Computed values

r²SCAN predicts that a (001) surface slab of HfNiSc (about 8 Å thick (on the ordered crystal's own axes), with Ti for the outermost Sc) has a magnetic moment of 0.3 μB per atom.
r2SCAN+D3(BJ)-ATM gives Cl replacing O (ClO) (site 1 of 2) in paramelaconite (Cu4O3) (1 in 12) a density of states within about 0.4 eV of the Fermi level of 0.259 states/eV per atom, a spin polarisation near the Fermi level of -37.59 %, a net spin moment of the cell of 6.872 μB and a largest spin moment on one atom of 0.612 μB.
r2SCAN+rVV10 predicts that a (100) slab of tetragonal Cr8V [#139] (8.5 Å film) (remark: doubtful: a missing or small moment may come from starting with too little spin, or none) has a density of states within about 0.2 eV of the Fermi level of 0.933 states/eV per atom.
MVS gives a (110) slab of monoclinic LiO6Si2V [#15] (12.5 Å film) a largest spin moment on one atom of 1.827 μB.
r²SCAN gives monoclinic niobium diphosphide (NbP2) [#12] a formation energy of -0.8 eV per atom.
r²SCAN gives B replacing C (BC) in tetragonal ordered Hg0.5Zn0.5C2N2Se2 [#82] (1 in 8) a substitution energy of 0.7 eV.
DFT-LDA predicts that In substituting for Ge (next to 1 Ge and 3 P) in Ge3AsP2 [C2/m] (1 in 18) (remark: doubtful: it includes the strain energy of another functional's geometry) has a substitution energy of 0.2 eV.
PBEsol+DMFT gives trigonal Co2Rh7 [#162] (remark: not the ground state) a largest lasting moment of a d shell in the paramagnet of 0.904 μB and a largest instantaneous moment of a d shell of 1.730 μB.